With GGA-PBEsol, we obtain for the La2SO6 (001) surface (space group C2/c, No. 15) (11.9 Å thick layer) a mean distance to the nearest neighbour of 1.848 Å, a distance between the film's outermost nuclei of 10.45 Å and a shortest distance between two atoms of 1.474 Å.

With HSEsol, we obtain for a two-dimensional structure of AuTlI4 (space group P2_1/c, No. 14) (thickness of 2 layers) an ionization energy of 6.52 eV.

Calculations on a neutral P interstitial in NiSi3P4 (space group I-42m, No. 121) (32-atom host supercell, chemical potentials taken from the elemental phases) with WC (remark: doubtful: it includes the strain energy of another functional's geometry) yield a defect formation energy of 2.73 eV.

Calculations on the (11-20) surface of Sn2PbSi (space group R3m) (4.5 Å film) with GGA-PBEsol (remark: doubtful) yield a density of states within about 0.2 eV of the Fermi level of 0.558 states/eV per atom.